First-principles data

Y2PCl3 (P4/mmm), neutral yttrium-site vacancy, 24-site supercell
functional: DFT (r2SCAN)
remark: doubtful
density of electronic states g(E) within roughly 0.4 eV on either side of the Fermi level: 0.441 states/eV per atom